Calculated properties

alpha-NaFeO2-type SrHfN$_{2}$
functional: G₀W₀@r2SCAN, before the exciton
theoretical fundamental gap from G0W0 without electron–hole interaction: 1.16 eV